GePtS2Te2 [P-3m1], on the lattice of GeSnS2Te2 | DFT (LDA) | D(E) averaged from about 0.2 eV below to about 0.2 eV above EF 0.361 states/eV per atom